Computed values

We ran HSE06 on an Al vacancy near the interface of SiO2 on the polar faces of Al0.25Ga0.75N (d = 3.9 Å from interface 2 into Al0.25Ga0.75N, (000-1) N-face of Al0.25Ga0.75N abutting SiO2, NN: 4 N) (remark: one site in one model; a metastable level; this method missed its lab check; includes rebonding) and found that its E_T,vert(0→-1) − E_V(Al0.25Ga0.75N) is 2.08 eV, its relaxation energy after the vertical transition from charge 0 to -1 is 0.36 eV, its E_T,vert(-1→0) − E_V(Al0.25Ga0.75N) is 0.33 eV, its relaxation energy after the vertical transition from charge -1 to 0 is 1.40 eV and its ΔQ = (Σ m_i ΔR_i²)^½ between charge states 0 and -1 is 4.8 amu^½ Å.